Calculated properties

chlorine impurity at the CSL Σ9 (114)[1-10] symmetric tilt boundary in fcc copper, 1 solute atom per 1.08 nm²
functional: PBEsol
remark: the same calculation in r2SCAN missed its lab check
E_seg at the most favorable segregation site, relative to a substitutional site in bulk Cu (negative if bound): -0.48 eV